NH* on Ru(10-15)
functional: rev-vdW-DF2
minimum bond length from adsorbed-species nitrogen to surface ruthenium: 2.02 Å
N–H bond distance in the adsorbate: 1.03 Å